Formula & Symmetry & Method & ρ [g/cm³] & E$_{compound}$ − E$_{competing}$ phases [meV per atom] & Energy of cohesion [eV per atom] \\
\hline
triclinic Bi$_{4}$O$_{7}$ & P$\bar{1}$, triclinic & r²SCAN+rVV10 & 9.32 & -9 & 4.00 \\